Calculated properties

- aluminium nitride, Al-site Ti adjacent to a H interstitial defect, charge 0, Cs symmetry, local vibrational mode: the highest of 3, mainly a stretch of Ti-H: r²SCAN deuterium isotopic shift Δν in the harmonic approximation (D substituted for the defect H) -521.3 cm⁻¹, harmonic isotopic frequency ratio ω_H/ω_D (D substituted for the H atom of the defect) 1.398
- gas-phase reaction Ru(acac)2(cod) → Ru(acac)2 + cod, acac: acetylacetonato, cod: 1,5-cyclooctadiene: PBE0-D3(BJ) (remark: not checked against measurements) DH_298 (bond dissociation enthalpy) 213.2 kJ/mol, reaction entropy at 298 K and 1 bar 235 J/(mol K)
- normal-density amorphous SiO2 generated by bond switching, one Ar atom, bottleneck of one cell, ring = 8 Si + 8 O, d(bottleneck center–nearest atom) = 2.03 Å in the unperturbed host, guest–host d_min = 2.62 Å for Ar···O: r2SCAN on r2SCAN+rVV10 geometries (remark: the same calculation in r2SCAN+rVV10 missed its lab check on average over such films; the glass is a bond-switching model) energy barrier for permeation from the gas phase to the highest saddle point on the most favourable path through the glass 1.44 eV, bottleneck energy of the easiest diffusion path through the glass, relative to the most stable site 1.52 eV
- aqueous Si-O scission with H2SO4 as the etching species (Si(OSiH3)2F-OSiH3 cluster for SiO2), associative route in 1 M pre-associated etchant with 3 extra explicit solvent waters: LC-ωPBE-D3(BJ)/SMD//B3LYP-D4 (remark: this method missed its lab check; the change with temperature is unreliable) log10 of the per-bond transition state theory rate in s⁻¹ at 80 °C with 1 M preformed etchant complex 0.1, log10 of the per-bond transition state theory rate in s⁻¹ at 160 °C with 1 M preformed etchant complex 0.5
- third transition state in the aqueous cleavage of the Si-O bond of Si(OSiH3)(OH)2-OSiH3 (a cluster model of SiO2) by HF with HCl, 3 further explicit waters, etchant at 1 mol/L, its parts already together, associative path; at this point: H transfer: B3LYP-D4/C-PCM length of the Si–O bond to the leaving group 1.862 Å, imaginary frequency (absolute value) 449 cm⁻¹
- gaseous MoF2: ωB97M-V//PBE0-D3(BJ) energy of the broken-symmetry triplet relative to the quintet 63.2 kJ/mol
- gaseous CI3⁻, singlet, anion of: triiodomethyl radical: ωB97X-D3(BJ) harmonic wavenumber of normal mode 1 of 6 in order of increasing frequency 100 cm⁻¹, harmonic wavenumber of normal mode 2 of 6 in order of increasing frequency 100 cm⁻¹, harmonic wavenumber of normal mode 3 of 6 in order of increasing frequency 137 cm⁻¹, harmonic wavenumber of normal mode 4 of 6 in order of increasing frequency 413 cm⁻¹, harmonic wavenumber of normal mode 5 of 6 in order of increasing frequency 508 cm⁻¹, harmonic wavenumber of normal mode 6 of 6 in order of increasing frequency 508 cm⁻¹
- one molybdenum atom incorporated on the tantalum sublattice of TaSi2 at 0.8 Å below the silicon-terminated (10-12) face: BEEF-vdW on rescaled rev-vdW-DF2 geometries (remark: the same calculation in rev-vdW-DF2 missed its lab check on pure metals) substitution energy of Mo for Ta relative to bulk Mo and bulk Ta -0.11 eV, E_segr from a like site at 4.2 Å depth to this site (negative if exothermic) -0.25 eV
- the gas-phase reaction ReO3Me + H2O → ReO3(OH) + CH4: ωB97M-V//PBE0-D3(BJ) (remark: not checked against measurements; the barrier from the reactants' complex may be much higher) one-step enthalpic barrier at 298 K, measured from the isolated reactants 156.9 kJ/mol, activation Gibbs energy ΔG‡ at 298 K and 1 bar for a single step, with separated reactants as the zero of energy 200 kJ/mol, activation Gibbs energy ΔG‡ at 500 K and 1 bar for a single step, with separated reactants as the zero of energy 230 kJ/mol, activation Gibbs energy ΔG‡ at 700 K and 1 bar for a single step, with separated reactants as the zero of energy 260 kJ/mol
- a-HfO2 slab with 6.7 surface OH per nm², reaction [C6H5N]H* + HfCp2Me2 → [C6H5N]Hf(C5H5)2Me* + CH4 (HfCp2Me2 = bis(cyclopentadienyl)dimethylhafnium) at a full inhibitor layer of aniline (bound by aniline + OH* → C6H6N* + H2O; 4.2 per nm²), less one molecule per cell,, A = 1.19 nm², P = 10 Pa: transition-state theory on optB88-vdW//r2SCAN+rVV10 (remark: not checked against measurements; one patch of a glass that a learned potential made; with estimated vibrations) log10 of the net rate per site in s⁻¹ at 150 °C, for this reaction in the absence of competing ones -12.2, log10 of the net rate per site in s⁻¹ at 250 °C, for this reaction in the absence of competing ones -10.5, log10 of the net rate per site in s⁻¹ at 350 °C, for this reaction in the absence of competing ones -9.3
- rock salt Al0.75Sc0.25N with P on 8.33% of the anion sites, stress-free, one quasi-random Al36Sc12P4N44 cell: HSE06 on r2SCAN+rVV10 geometries (remark: the same calculation in r2SCAN+rVV10 missed its lab check) energy relative to the wurtzite phase 296.0 meV per formula unit
- polar orthorhombic (Pca21) Hf0.5Zr0.5O2 with La on 6.25% of the cation sites and compensating vacancies on 1.56% of the O sites, clamped to the polar phase's (001) plane at +1% biaxial strain, in its own lowest orientation, one quasi-random Hf15Zr15La2O63 cell: HSE06 on r2SCAN+rVV10 geometries (remark: not checked against measurements) ΔE_HOMO relative to the polar Pca2_1 film, aligned at the anions -0.01 eV, conduction band minimum relative to that of the polar Pca21 film (aligned at the anions) 0.05 eV
- B–F bond cleavage in adsorbed BF on W(110), leaving B* and F*: r2SCAN+rVV10//rev-vdW-DF2 (remark: not checked against measurements) reaction energy with each species adsorbed separately 0.28 eV
- amorphous In-Zn oxide (In:Zn = 1:3), O atom (bonded to 4 Zn; 3.44 Å from the defect) at interstitial H (charge +1; as a hydroxyl; nearest metals Zn at 2.2 Å, Zn at 2.3 Å, In at 2.7 Å, In at 2.8 Å and Zn at 2.9 Å): LAK on r2SCAN geometries (remark: such values missed their lab check; a learned potential made the glass) oxygen-17 quadrupolar coupling C_Q 1.96 MHz
- elemental silicon, Be interstitial defect, charge-state-specific ground-state geometry: DD-r2SCAN (+2/+1) CTL above the VBM 0.31 eV, dε(+2/+1)/dP, referenced to the VBM 6 meV/GPa, pressure dependence of the (+2/+1) level depth below E_C, d(E_C − E_T)/dP -23 meV/GPa
- rhodium monosilicide (P2_13, No. 198), freestanding NW (wire axis ∥ [111], D = 0.64 nm), 20 atoms per unit cell, composition Rh10Si10: r²SCAN (remark: not checked against measurements) energy ΔE above the bulk crystalline phase (T = 0 K) 1.127 eV/atom, excess energy normalized by the nominal surface area at 0 K 2.23 J m-2